ScB₅N₆ (space group P6̄m2, hexagonal); r2SCAN+rVV10; N(E) within ~0.4 eV of EF 0.121 states/eV per atom
CeAlSn (space group I4₁md, tetragonal), -2.4% (001) biaxial strain; r²SCAN (remark: doubtful: the cells may be in different spin or electronic states, so their differences needn't come from the stated change); N(E) within ~0.2 eV of EF 0.270 states/eV per atom; spin polarization near EF 24.52 %; largest local magnetic moment (spin contribution) 0.945 μB